Simulation summary

Task: estimate the PET-OMat-S (machine-learned potential) result for Rh₃Ga₂Al (P4/mmm).
Answer: arithmetic mean of the Voigt and Reuss shear moduli 66.35 GPa, VRH-averaged elastic modulus E 177.2 GPa, stiffness matrix element C11 246.9 GPa, stiffness matrix element C12 145.7 GPa, stiffness matrix element C13 146.5 GPa and stiffness matrix element C33 244.5 GPa

Q: What does PET-OMAD-S (machine-learned potential) give for La₂Pd₂GaAs (P-6m2)?
A: The arithmetic mean of the Voigt and Reuss shear moduli is 13.91 GPa, the VRH-averaged elastic modulus E is 39.47 GPa, the stiffness matrix element C11 is 131.2 GPa, the stiffness matrix element C12 is 107.6 GPa, the stiffness matrix element C13 is 62.33 GPa and the stiffness matrix element C33 is 75.36 GPa.